Sr$_{2}$CoGe in #160 was studied in optB88-vdW, where its density of states within about 0.4 eV of the Fermi level equals 1.052 states/eV per atom. Mg$_{2}$Y$_{3}$Al in #164 was studied in PBEsol, where its density of states within about 0.4 eV of the Fermi level equals 0.866 states/eV per atom.